crystal; space group; method; E_f [eV atom⁻¹]
MgBe2Cl6; Pna21; HSE06; -1.64